Calculated properties

SrCdO2 (strontium cadmium oxide) (Cmmm) (compare: structure) was studied in BEEF-vdW, where its formation energy calculated with the BEEF-vdW functional equals -1.944 eV per atom, its standard deviation σ<sub>BEEF</sub> of the formation energy E<sub>f</sub> equals 0.288 eV per atom, its standard deviation σ of ΔE vs. the lower-energy crystal structure in the trial report equals 15 meV atom⁻¹ and its fraction of the ensemble placing it below the lower-energy structure in its trial report equals 20 %.

NbB<sub>3</sub> (C2/m) (compare: mixture) was studied in BEEF-vdW, where its formation energy calculated with the BEEF-vdW functional equals -0.503 eV per atom, its standard deviation σ<sub>BEEF</sub> of the formation energy E<sub>f</sub> equals 0.099 eV per atom, its ensemble uncertainty of the reaction energy for formation from the competing phases equals 9 meV atom⁻¹ and its ensemble probability of stability against decomposition into its competing phases equals 0.0 %.

Within BEEF-vdW, YRhTe (F-43m) (compare: mixture) is found to have a formation energy calculated with the BEEF-vdW functional of -1.082 eV per atom, a standard deviation σ<sub>BEEF</sub> of the formation energy E<sub>f</sub> of 0.164 eV per atom, an ensemble uncertainty of the reaction energy for formation from the competing phases of 73 meV atom⁻¹ and an ensemble probability of stability against decomposition into its competing phases of 66 %.

Within BEEF-vdW, V<sub>2</sub>O<sub>5</sub> (C2/m) (compare: structure) is found to have a formation energy calculated with the BEEF-vdW functional of -2.248 eV per atom, a standard deviation σ<sub>BEEF</sub> of the formation energy E<sub>f</sub> of 0.222 eV per atom, a standard deviation σ of ΔE vs. the lower-energy crystal structure in the trial report of 9 meV atom⁻¹ and a fraction of the ensemble placing it below the lower-energy structure in its trial report of 0.0 %. Measurements on V2O5 (Pmmn) find a formation enthalpy of -1600 kJ/mol (298 K).

Al2Si2O7 (P-31m) (compare: mixture) was studied in BEEF-vdW, where its formation energy calculated with the BEEF-vdW functional equals -2.864 eV per atom, its standard deviation σ<sub>BEEF</sub> of the formation energy E<sub>f</sub> equals 0.289 eV per atom, its ensemble uncertainty of the reaction energy for formation from the competing phases equals 9 meV atom⁻¹ and its ensemble probability of stability against decomposition into its competing phases equals 0.0 %. As measured, Al2Si2O7 (metakaolinite) has a formation enthalpy of -3341 kJ/mol (298 K).

D022 NbAl<sub>3</sub> (compare: elements) was studied in BEEF-vdW, where its formation energy calculated with the BEEF-vdW functional equals -0.436 eV per atom and its standard deviation σ<sub>BEEF</sub> of the formation energy E<sub>f</sub> equals 0.026 eV per atom.

Within BEEF-vdW, Rh2BeAl (P4/mmm) (compare: mixture) is found to have a formation energy calculated with the BEEF-vdW functional of -0.864 eV per atom, a standard deviation σ<sub>BEEF</sub> of the formation energy E<sub>f</sub> of 0.073 eV per atom, an ensemble uncertainty of the reaction energy for formation from the competing phases of 5 meV atom⁻¹ and an ensemble probability of stability against decomposition into its competing phases of 98 %.

P<sub>2</sub>Te<sub>3</sub> (Cm) (compare: elements) was studied in BEEF-vdW, where its formation energy calculated with the BEEF-vdW functional equals 0.151 eV per atom and its standard deviation σ<sub>BEEF</sub> of the formation energy E<sub>f</sub> equals 0.068 eV per atom.